Computed values

We ran transition-state theory on r2SCAN+rVV10 on the reaction [CO2]H* + RuO4 → [CO2]ORuO2(OH)* at a full inhibitor layer of HCOOH (bound by HCOOH + OH* → CHO2* + H2O; 4.1 per nm²), less one molecule per cell, on amorphous SiO2 with 4.1 OH per nm² (1.45 nm² cell, gas at 10 Pa) (remark: not checked against measurements; one patch of a glass that a learned potential made; the reference layer relaxed to a lower form; the slab has a lower form; with estimated vibrations) and found that its Arrhenius activation energy of the reaction from the adsorbed state at 250 °C is 0.79 eV, its log10 A (s⁻¹), reaction from the adsorbed state, 250 °C is 11.8, its log10(k/s⁻¹) from the adsorbed state at 250 °C is 4.1, its log10 of the reverse rate constant in s⁻¹ at 250 °C is -6.0 and its log10 of the reaction probability per impingement at T = 250 °C is -5.4.